Al5Ga3N4As4 (Cm)
functional: r²SCAN
mean distance from the N site to its 4 nearest neighbours: 1.980 Å